the gas-phase reaction TiEt(NMe2)3 → TiH(NMe2)3 + C2H4
functional: PBE0-D3(BJ)
remark: not checked against measurements
reaction enthalpy ΔH_r at T = 298 K: 132.6 kJ/mol
ΔS_rxn at 298 K and 1 bar: 144 J/(mol K)

gas-phase reaction BiH3 → BiH + H2
functional: ωB97M-V//PBE0-D3(BJ)
remark: not checked against measurements; spin-orbit coupling is treated only roughly
reaction enthalpy ΔH_r at T = 298 K: 17.0 kJ/mol
Δ_rG (298 K, 1 bar): -14 kJ/mol
Δ_rG (500 K, 1 bar): -36 kJ/mol
Δ_rG (700 K, 1 bar): -58 kJ/mol